First-principles data

crystal  space group  case  functional  remark  result
V2MoN3  P-6m2  -  r2SCAN meta-GGA  -  G-modulus 251 GPa; Young's modulus E 610 GPa
NaBa4Y2B8O18IBr2  P42nm  -  r2SCAN meta-GGA  without LO-TO splitting  highest Γ-point phonon frequency 1421 1/cm
Sc3GeTe2  Immm  (001) surface plane  r2SCAN+rVV10  -  surface energy γ 0.67 J/m2
BaLa4Si3O13  P-6  -  Boltzmann equation in the hybrid HSE06  -  HSE06 BTE fraction of phonon thermal conductivity arising from intermode tunneling at room temperature 29.24 %; HSE06 Boltzmann-transport lattice thermal conductivity anisotropy (highest/lowest direction) at room temperature 1.18; HSE06 Boltzmann-transport lattice thermal conductivity κ_l along the poorest-conducting direction at room temperature 1.56 W/(m K); mean relative phonon linewidth at room temperature (HSE06) 4.0 %; direction-averaged lattice thermal conductivity κ_lat at room temperature from the HSE06 phonon BTE 1.74 W/(m K)